The reaction La-O + CH3OH → La-OCH3 + H-O of one molecule with one La-O bond in glassy La<sub>2</sub>O<sub>3</sub> (at one 2.37 Å bond picked for a low transition state, with the attacked La bonded to 5 O, and the leaving O to 4 La at angles of 103°, 112° and 139° to the bond, before the molecule comes) was studied in r²SCAN+rVV10 (remark: a learned potential made the glass), where its partial charge of the attacked lanthanum from Bader analysis equals 2.06 e and its atoms-in-molecules (AIM) net charge of the leaving oxygen equals -1.40 e.